{"compound": "ZnO", "system": "substitutional Ni impurity at the Zn site (Ni_Zn), charge +1, spin 3/2, about C3v symmetry, nucleus: O with 1 Ni at 1.87 Å and 3 Zn at 2.03 Å, 1.87 Å from the atom with the most spin, mean of 4 alike", "method": "r²SCAN on HSE06 geometries", "quadrupole coupling eQVzz/h of ¹⁷O [MHz]": -2.19, "net spin on the atom (in its Voronoi cell) [electrons]": 0.211}
{"compound": "SiHMe3 adsorbed on amorphous SiO2 with 4.1 OH per nm²", "system": "coverage 0.69 per nm², intact", "method": "r²SCAN+rVV10", "remark": "one small patch, and a learned potential made the glass; the surface is metastable, as it has a lower form", "deformation energy of the surface [eV]": 0.02, "deformation energy of the adsorbate [eV]": 0.01, "interaction energy of the deformed adsorbate and surface [eV]": -0.68, "nonlocal dispersion term of the adsorption energy [eV]": -0.35}
{"compound": "adsorbate-free Mo(110)", "system": "Mo atom (in MoO2; bonded to 2 O, and to 4 Mo of the surface) of the adsorbed product of the step MoO2Cl* → MoO2* + Cl* (earlier: MoO2Cl2 dissociates at its bond to Cl), adsorption density 0.89 nm⁻²", "method": "r²SCAN ΔSCF on r²SCAN+rVV10 geometries", "remark": "not checked against measurements; the product may have lower forms; less sure for a transition metal in a compound", "core-level Mo 3d5/2 binding-energy shift (relative to Mo bonded to 2 O and 2 Cl in gaseous MoO2Cl2, after adding the adsorbate-free surface's work function) [eV]": -7.03, "initial-state part of the Mo 3d5/2 shift (relative to Mo bonded to 2 O and 2 Cl in gaseous MoO2Cl2, after adding the adsorbate-free surface's work function) [eV]": -2.93, "final-state (screening) part of the Mo 3d5/2 shift (relative to Mo bonded to 2 O and 2 Cl in gaseous MoO2Cl2, after adding the adsorbate-free surface's work function) [eV]": -4.10}
{"compound": "amorphous In-Ga-Zn oxide (In:Ga:Zn = 1:4:1)", "system": "In atom (neighbours O at 2.09, 2.14, 2.15, 2.17, 2.21 and 2.27 Å; nearest metal Ga at 3.00 Å; 5.32 Å from the defect) at an O vacancy holding one H (charge 0; as H on metal; the missing O was bonded to 2 Ga and 1 Zn; nearest metals Ga at 1.8 Å, Ga at 2.0 Å, Zn at 2.1 Å, Ga at 2.9 Å and Ga at 3.6 Å)", "method": "HSE06 on r²SCAN geometries", "remark": "a learned potential made the glass; it may ionize in a larger cell; this form is never the stable one in HSE06", "net s spin on the atom (in its PAW sphere) [electrons]": 0.004, "net p spin on the atom (in its PAW sphere) [electrons]": 0.001, "net d spin on the atom (in its PAW sphere) [electrons]": 0.001}
{"compound": "CF3COOH adsorbed on Si(100)-(2×1), with one OH and one H on each dimer, and every OH on the same side of the row", "system": "coverage 0.85 per nm², reacted: 1 of its O on 1 Si, 1 of its C on 1 Si, inserted into a surface bond, and in the surface 1 Si-Si bond opened", "method": "ωB97M-V//r²SCAN+rVV10", "remark": "not checked against measurements; other products may be lower", "reactive adsorption energy from the gas (negative if exothermic) [eV]": -1.68}
{"compound": "an isolated pair of neutral Ne and Y atoms", "system": "lowest electronic state found, the interaction energy over the bare nuclei's repulsion", "method": "scalar-relativistic r²SCAN", "remark": "not checked against measurements", "screening function (1.1 Å apart)": 0.00895, "screening function (1.2 Å apart)": 0.00661, "screening function (1.3 Å apart)": 0.00482, "screening function (1.4 Å apart)": 0.00345, "screening function (1.5 Å apart)": 0.00244, "screening function (1.6 Å apart)": 0.00171}
{"compound": "freestanding (010)-oriented Hf0.5Zr0.5O2 thin film 8 cation layers thick, cut from the ferroelectric orthorhombic Pca2_1 phase", "system": "c-axis polarization, alternating hafnium and zirconium planes, uncovered surfaces", "method": "r²SCAN+rVV10", "remark": "not checked against measurements", "surface stress along the cell's 5.06 Å edge (positive if tensile) [N/m]": -2.23, "surface stress perpendicular to the cell's 5.06 Å edge (positive if tensile) [N/m]": 1.11, "magnitude of the shear surface stress along the cell's 5.06 Å edge [N/m]": 0.09}
{"compound": "Ir(acac)(CO) + CH3CH2I → Ir(C2H5)(acac)I(CO) (gas-phase oxidative addition)", "system": "acac: acetylacetonate", "method": "ωB97X-D3(BJ)", "Hirshfeld charge on the Ir in the first reactant [e]": 0.11, "C-I distance (reacting bond in the second reactant) [Å]": 2.13, "C-I Mayer bond order (reacting bond in the second reactant)": 1.03, "Hirshfeld charge on the C at the reaction site in the second reactant [e]": -0.08}
{"compound": "gas-phase dissociative ionization e⁻ + GaMePh → GaMe + Ph⁺ + 2 e⁻", "method": "r²SCAN-D4//ωB97X-D3(BJ)", "remark": "not checked against measurements", "thermochemical threshold energy at 0 K [eV]": 10.09}
{"compound": "*CHC → *C2 + *H over Ni(111)", "method": "optB88-vdW//rev-vdW-DF2", "remark": "the same calculation in rev-vdW-DF2 missed its lab check", "activation barrier from the adsorbed reactant [eV]": 1.35}
{"compound": "low-density non-crystalline InGaZnO4 (mass density 5.24 g/cm³)", "system": "O atom (bonded to 3 Ga at 1.82 to 1.90 Å), quenched sample no. 6, free of defects", "method": "r²SCAN with semicore states", "remark": "such values missed their lab check; a learned potential made the glass", "quadrupole coupling C_Q of ¹⁷O [MHz]": 5.44}
{"compound": "trigonal Ta2N", "space_group": "P-31m, trigonal", "system": "Mo impurity, element-rich limits at μi = μi(pure element) or where a vacancy formation energy reaches zero, other compounds neglected", "method": "optB86b-vdW on r²SCAN geometries", "remark": "not checked against measurements; a lower, disordered structure isn't counted; this route is in doubt", "equilibrium activation energy of diffusion as an interstitial, from its most stable site (Ta-rich) [eV]": 7.90, "equilibrium activation energy of diffusion as an interstitial, from its most stable site (N-rich) [eV]": 9.44}
{"compound": "single rhenium adatom on suspended monolayer ZrS2 (1T polytype) without defects", "system": "adatom at its adsorption site, supercell with 48 sheet atoms", "method": "HSE06+rVV10 on r²SCAN+rVV10 geometries", "highest filled level relative to the vacuum (on the atom's side) [eV]": -5.83, "lowest empty level relative to the vacuum (on the atom's side) [eV]": -4.99}
{"compound": "clean copper (111) surface", "system": "tetrakis(dimethylamido)hafnium adsorbed on a full inhibitor layer of acetylacetone (enol) (bound by Hacac → C5H7O2* + ½ H2; 2.7 per nm²), cell footprint 1.48 nm²", "method": "transition-state theory on r²SCAN+rVV10", "remark": "not checked against measurements; includes a rearrangement of the surface; the inhibitors move aside, over an unknown barrier; with estimated vibrations", "Arrhenius activation energy of molecular desorption (250 °C) [eV]": 1.06, "log10 of the prefactor of molecular desorption in s⁻¹ (250 °C)": 22.3, "log10 of the rate constant of molecular desorption in s⁻¹ (150 °C)": 9.6, "log10 of the rate constant of molecular desorption in s⁻¹ (250 °C)": 12.1}
{"compound": "C2H2_ads on iridium (211)", "method": "r²SCAN+rVV10//rev-vdW-DF2", "remark": "the same calculation in rev-vdW-DF2 missed its lab check", "adsorption energy (negative if bound) [eV]": -3.82, "formation energy (against CH4(g) and H2(g)) [eV]": 1.09}
{"compound": "a-InGaZnO (In:Ga:Zn = 4:2:3)", "system": "O atom (of a hydroxyl; neighbours Zn at 2.02 Å (which has 4 O), In at 2.21 Å (6 O), Zn at 2.26 Å (5 O); H at 0.970 Å; 0.97 Å from the defect) at interstitial H (charge +1; as a hydroxyl; nearest metals Zn at 2.5 Å, Zn at 2.7 Å, Zn at 2.8 Å, In at 2.9 Å and Ga at 3.6 Å)", "method": "HSE06 ΔSCF on r²SCAN geometries", "remark": "a learned potential made the glass; without the cell's charged background, about 0.2 eV higher per unit of positive charge", "core-level O 1s binding-energy shift (relative to its element's mean in the defect-free film) [eV]": 1.61}
{"compound": "monoclinic HfO2(001) hydroxylated to 7.6 bridged OH groups/nm²", "system": "C atom (in C5H7O2; bonded to 3 H and C; one of 2 alike) of reacted acetylacetone (enol) (split into C5H7O2 (on Hf) and H (on O)), adsorption density 0.95 nm⁻²", "method": "PBEsol ΔSCF on r²SCAN+rVV10 geometries", "remark": "not checked against measurements; other products may be lower", "core-level C 1s binding-energy shift (relative to C bonded to 3 H and C in gaseous Hacac, 1.50 Å from its heavy neighbour) [eV]": -1.06}
{"compound": "the gas-phase reaction SiH(NMe2)3 + HF → SiHF(NMe2)2 + HNMe2", "method": "r²SCAN-D4//PBE0-D3(BJ)", "remark": "not checked against measurements; the barrier from the reactants' complex may be much higher", "activation enthalpy at 298 K (one step, from separated reactants) [kJ/mol]": -6.4}
{"compound": "wurtzite Al0.67Sc0.33N with Mg on 2.08% of the cation sites and Ti on 2.08% of the cation sites", "system": "stress-free, one quasi-random Al30Sc16TiMgN48 cell, uniform polarization reversal through the layered hexagonal structure", "method": "r²SCAN+rVV10", "volume per cation site (at the transition state) [Å³]": 22.18, "c/a ratio (at the transition state)": 1.298, "computed band gap (at the transition state) [eV]": 1.98}
{"compound": "InAs (F-43m) with Bi on 3.12% of the As sites (5.6×10²⁰ cm⁻³)", "system": "periodic array of neutral dopants, at the undoped r2SCAN+rVV10 lattice, no spin-orbit coupling", "method": "HSE06 on r²SCAN geometries", "remark": "not checked against measurements", "dopant scattering potential for electrons (rms matrix element times cell volume, between states 0.90 Å⁻¹ apart and 1.27 eV from the band edge) [eV Å³]": 60}
{"compound": "Zn at the (10-11)[1-210] symmetric tilt boundary in hexagonal close-packed Ru", "system": "solute coverage of 1.52 nm⁻²", "method": "r2SCAN", "remark": "this method missed its lab check", "segregation energy from its most stable site in bulk Ru (negative if bound) (most stable site) [eV]": -0.54}
{"compound": "reaction SiHBrI(g) + e⁻ → SiBrI⁻(g) + H(g)", "method": "CCSD(T)//ωB97X-D3(BJ)", "remark": "not checked against measurements", "thermochemical threshold energy at 0 K [eV]": 0.43}
{"compound": "gaseous PdO", "system": "name: palladium monoxide", "method": "ωB97X-D3(BJ)", "Hirshfeld charge on the Pd atom [e]": 0.41, "Hirshfeld charge on the O atom [e]": -0.41, "Hirshfeld spin population on the Pd atom": 0.92, "Hirshfeld spin population on the O atom": 1.08}
{"compound": "rock-salt ZrP", "system": "structure optimized with r2SCAN", "method": "r²SCAN + Boltzmann transport with a constant mean free path", "remark": "this method missed its lab check", "ordinary weak-field Hall coefficient at 295 K (negative if electron-like) [×10⁻¹⁰ m³/C]": -1.85}